First-principles data

Calculations on decomposition of surface-bound CH₂N to CH₂* and N* on Ru/Si-terminated CsCl-type RuSi (110) with r²SCAN+rVV10//rev-vdW-DF2 (remark: not checked against measurements) yield a ΔrE for separately adsorbed species of 0.95 eV.
With optB88-vdW//rev-vdW-DF2, we obtain for the reaction cyclo[C(CH(CH2)(CH3))CHCC(CH3)(O)CHCH]* + O* → cyclo[C(CH(CH2)2)CHCC(CH3)(O)CHCH]* + OH* on Ru(10-15) (remark: not checked against measurements) a ΔrE for separately adsorbed species of 0.47 eV.
With r²SCAN+rVV10//rev-vdW-DF2, we obtain for CHCC(ads) → CH(ads) + C2(ads) on mixed-terminated (Co/Si) CoSi(100) (remark: not checked against measurements; the slab's lower magnetic state isn't used) a ΔrE for separately adsorbed species of 0.30 eV.
Calculations on the reaction HfCl4 → HfCl3* + Cl* on hydroxylated monoclinic ZrO2(-111), with 4.5 bridging OH per nm² (1.33 nm² cell) with optB88-vdW//r²SCAN+rVV10 (remark: not checked against measurements; the product is barely a minimum) yield an adsorbed-product state energy with respect to the isolated reactants of -1.86 eV.
With rev-vdW-DF2, we obtain for loss of one F atom from adsorbed RuF₅ to the surface, forming RuF₄* and F*, on Al-terminated RuAl(100) (remark: this method puts whole depositions too far uphill) a ΔrE for separately adsorbed species of -1.83 eV.
With HSE06-D3(BJ)//r²SCAN+rVV10, we obtain for the reaction Mo(CO)6 → Mo(CO)5* + CO at a full inhibitor layer of HCOOH (bound by HCOOH + OH* → CHO2* + H2O; 4.5 per nm²) on a-Al₂O₃ (7.2 OH/nm²) (supercell area of 1.11 nm²) (remark: not checked against measurements; one patch of a glass that a learned potential made; the slab has a lower form) an adsorbed-product state energy with respect to the isolated reactants of 1.21 eV and a ΔEr for non-interacting reactants going to non-interacting products of 1.40 eV.
With HSE06-D3(BJ)//r²SCAN+rVV10, we obtain for the reaction NH2* + H* → NH3(g) (recombinative desorption) at two neighbouring top atoms (Ga-NH2 and Ga-H) on otherwise hydrogen-terminated GaN(0001) surface with one substitutional aluminum atom on the nearest same-sublattice top-layer site not bonded to the reaction site (three-quarters of the surface atoms H-terminated, A = 1.05 nm² per cell) (remark: not checked against measurements; the surface rearranged as it relaxed) a ΔE_rxn (separated products) of 2.95 eV, an E_rxn, adsorbed final state, no desorption of 1.10 eV and a desorption energy of the gas-phase product of 1.85 eV.
With rev-vdW-DF2, we obtain for the reaction CHCCHCHCHO* + O* → CHCCHCHCO* + OH* on Mo(110) (remark: not checked against measurements) a ΔrE for separately adsorbed species of 0.49 eV.
Calculations on the reaction Rh(CH3C(O)CHC(CH2)O)* → Rh* + CH3C(O)CHC(CH2)O* on Rh(211) with RPBE//rev-vdW-DF2 (remark: this method puts whole depositions too far uphill) yield a ΔrE for separately adsorbed species of 0.27 eV.
With rev-vdW-DF2//r²SCAN+rVV10, we obtain for the reaction [CH3O3S]* + Hf(NMe2)4 → NMe2* + [CH3O3S]Hf(NMe2)3 (Hf(NMe2)4 = tetrakis(dimethylamido)hafnium) at a full inhibitor layer of methanesulfonic acid (bound by MeSO3H + NH2* → CH3SO3* + NH3; 3.4 per nm²) on amorphous Si₃N₄ with surface densities of 4.3 NH₂ and 4.3 NH per nm² (supercell area of 1.16 nm²) (remark: not checked against measurements; its edge-sharing tetrahedra may be unusually reactive; one patch of a glass that a learned potential made; the slab has a lower form) an adsorbed-product state energy with respect to the isolated reactants of -1.12 eV and a ΔEr for non-interacting reactants going to non-interacting products of -0.44 eV.
With rev-vdW-DF2, we obtain for CHCHCCHCH_ad → CHCHCCHC_ad + H_ad on TiSi₂(021) (C49 phase, Si termination, axes b > c > a) (remark: not checked against measurements) a ΔrE for separately adsorbed species of 0.28 eV.
Calculations on dissociation of surface-bound cyclo[CH(SiI₃)CHCHCHCH] into cyclo[CH(SiI₂)CHCHCHCH]* and I* on NiSi₂(111) terminated by Si with rev-vdW-DF2 (remark: not checked against measurements) yield a ΔrE for separately adsorbed species of -1.00 eV.